DFT results

Crystal  Symmetry  Case  Method  Remark  (+3/+2) thermodynamic transition level above the valence band edge [eV]
4H-SiC  P63mc  W on C's site, on the 2b site with 4 Si neighbours at a mean 1.88 Å  G0W0 from r2SCAN + r2SCAN relaxation energies  spin-orbit coupling matters here, and is left out; less sure for a partly filled d or f shell; an unsure finite-size correction; the host's gap may be too narrow; not converged with the cell's size; not checked against measurements  0.71